c-indium(III) oxide, Te atom occupying an O lattice site, charge +1, spin 1/2, about C1 symmetry, nucleus: In with 5 O at 2.08 to 2.28 Å and 1 Te at 3.06 Å, 3.06 Å from the atom with the most spin
functional: r2SCAN on HSE06 geometries
remark: this charge is never the stable one
¹¹⁵In nuclear quadrupole coupling constant: 166 MHz
spin-up minus spin-down electron count in the atom's Voronoi cell: 0.082 electrons

ZnO (zinc(II) oxide), Ag-In pair (Ag_Zn–In_Zn), charge +1, spin 1/2, about C1 symmetry, nucleus: In with 4 O at 2.01 to 2.06 Å, part of the defect, 3.55 Å from the atom with the most spin
functional: PBEsol on HSE06 geometries
¹¹⁵In nuclear quadrupole coupling constant: -89.6 MHz
spin-up minus spin-down electron count in the atom's Voronoi cell: 0.000 electrons